1. Ni3C (nickel carbide) (P6_322): r2SCAN g(E_F) 0.59 per eV per atom
2. Ba4RhRe2O12 (R3m): r2SCAN g(E_F) 0.26 per eV per atom
3. Ca2ScPd5Zn2 (P4/mbm): r2SCAN g(E_F) 0.36 per eV per atom
4. YMg9Pd2 (I4_1/amd): r2SCAN g(E_F) 0.65 per eV per atom
5. UCo2 (Fd-3m): r2SCAN g(E_F) 0.85 per eV per atom
6. Sr2Ag3ZnSn4 (P-4m2): r2SCAN g(E_F) 0.34 per eV per atom
7. Co4Al3Ge (Pmmm): r2SCAN g(E_F) 0.26 per eV per atom
8. Y2Co2SnGeC (Cm): r2SCAN g(E_F) 0.46 per eV per atom
9. Pd2Pt6Ga (P42/mnm): r2SCAN g(E_F) 0.98 per eV per atom
10. UHO (F-43m): r2SCAN g(E_F) 0.49 per eV per atom
11. BaIn4Ga3 (P4/mmm): r2SCAN g(E_F) 0.25 per eV per atom
12. Ba3Pa2PuAs6 (C2/m): r²SCAN+rVV10 g(E_F) 0.65 per eV per atom
13. NiCo3As3S5 (R3): r2SCAN g(E_F) 0.26 per eV per atom
14. La2Rh3Ga5 (Ibam): r2SCAN g(E_F) 0.46 per eV per atom
15. YCuSi (I41md): r2SCAN g(E_F) 0.58 per eV per atom
16. Ca4MgB3N6 (Im-3m): r2SCAN g(E_F) 0.57 per eV per atom